First-principles data

| Formula | Symmetry | System | Method | Result |
|---|---|---|---|---|
| InCuGa2O4 | P-1 | S substituting for O (site 2 of 4), 1 in 16 | r2SCAN | lattice constant a 2.970 Å; lattice constant b 5.216 Å; lattice constant c 13.00 Å; mean distance from the doped site to its 4 nearest neighbours 2.360 Å; change in volume per atom 3.718 % |
| AlB$_2$NSb$_2$ | Cm, #8 | - | r2SCAN | lattice constant a 6.120 Å; lattice constant b 3.530 Å; lattice constant c 8.796 Å; density 5.350 g/cm³; mean distance to the nearest neighbour 1.986 Å; mean distance from Al to its 3 nearest neighbours 2.094 Å |
| Sc$_4$CN | P2/m, #10 | - | r2SCAN | lattice constant a 5.597 Å; lattice constant b 3.251 Å; lattice constant c 5.649 Å |
| zircon-type VLuO$_4$ | I4$_1$/amd, #141 | substitutional Ag on the vanadium site (Ag$_{V}$), doped with 16.7% silver | HSE06 | lattice constant a 7.038 Å; lattice constant c 6.311 Å; mean distance from the doped site to its 4 nearest neighbours 1.886 Å; change in volume per atom 1.708 % |
| CaCo2As2 | P4/nmm | - | PBEsol | lattice constant a 4.052 Å; lattice constant c 9.347 Å; density 6.659 g/cm³; mean distance to the nearest neighbour 2.480 Å; shortest distance between two atoms 2.315 Å |
| Zr2TiMoC4 | P-1 | Si substituting for C (next to 2 Mo, 1 Ti and 3 Zr), 1 in 16 | r2SCAN | lattice constant a 3.263 Å; lattice constant b 5.595 Å; lattice constant c 5.566 Å; mean distance from the doped site to its 6 nearest neighbours 2.516 Å; change in volume per atom 3.615 % |
| NiCu2Zn3 | P-3m1 | - | r2SCAN | lattice constant a 4.102 Å; lattice constant c 10.00 Å |
| SnTa$_3$ | P4/mmm, #123 | substitutional As on the Sn site (As$_{Sn}$), sublattice concentration 1/8 | r2SCAN | lattice constant a 4.417 Å; lattice constant c 3.765 Å; mean distance from the doped site to its 12 nearest neighbours 2.937 Å; change in volume per atom -0.895 % |